crystal	case	theory	remark	result
isolated Cu adatom on Co(0001) whose top layer contains Zn at a fraction of 1/4	-	r2SCAN+rVV10	not checked against measurements; the added element's arrangement is assumed	hopping diffusion barrier in the easiest direction 0.368 eV
bare Cu(111)	reaction SiMe3Cl → SiMe3* + Cl* (SiMe3Cl = chlorotrimethylsilane), 0.88 nm² cell	RPBE//r2SCAN+rVV10	not checked against measurements	reaction energy (from the separated reactants to the adsorbed products) 0.76 eV